First-principles data

optB86b-vdW gives 1L H-MoTe2 on polar 1L CuBiP2S6 (√3×√3 on 1×1 cells, rotated by 30°, the polar layer strained to fit, as the polar layer's dipole switches from away from H-MoTe2 to toward it) (remark: not checked against measurements) a change in the vacuum-to-vacuum electrostatic potential difference, Δ(φ_above − φ_below) of 0.567 V, a change in the valence band offset (H-MoTe2's edge minus the polar layer's) of -0.273 eV, a change in the conduction band offset (H-MoTe2's edge minus the polar layer's) of -0.267 eV and a change in the mean electrostatic potential at H-MoTe2's atoms relative to the polar layer's of 0.309 V. rev-vdW-DF2 gives the ZrS2 monolayer supported on a polar α-In2Se3-like In2Te3 monolayer (2×2 on √3×√3 cells, rotated by 30°, the polar layer strained to fit, as the polar layer's dipole switches from away from ZrS2 to toward it) (remark: not checked against measurements; rough, as the gap is nearly or fully closed) a change in the vacuum-to-vacuum electrostatic potential difference, Δ(φ_above − φ_below) of 1.107 V and a change in the mean on-site electrostatic potential of ZrS2 referenced to that of the polar layer of 0.274 V.